First-principles data

1. Pca2_1 Hf0.5Zr0.5O2 (111) slab in vacuum (6 cation layers), polar axis c, Hf and Zr in alternate planes, with 1 × (OH⁻ added on the positive face and H⁺ added on the negative face), doped with 1 Ti for Hf per 45 Å² cell, dopants in the outermost cation layer at the polarization's negative face: one-shot HSE06 on r2SCAN+rVV10 orbitals and geometries (remark: not checked against measurements) solution energy relative to rutile TiO2 and monoclinic HfO2 0.174 eV per Ti